Computed values

MoWC2 (space group P-6, No. 174) / r²SCAN / D(E) averaged from about 0.4 eV below to about 0.4 eV above E_F 0.206 states/eV per atom
NbZr2YO8 (space group I-4, No. 82) / SevenNet-0+D3(BJ) (machine-learned potential) / formation energy from the elements -3.3 eV atom⁻¹
SnAl4Ga2La4Ge (space group Imm2, No. 44) / r2SCAN+SOC / D(E) averaged from about 0.4 eV below to about 0.4 eV above E_F 0.421 states/eV per atom
Sn2Zn2Cu4SeS7 (space group Pm, No. 6) / PBEsol+D3(BJ) (remark: doubtful: it includes the strain energy of another functional's geometry) / E_mix (ref. Cu2ZnSnS4 and Cu2ZnSnSe4, both Pmn21) 2.611 meV atom⁻¹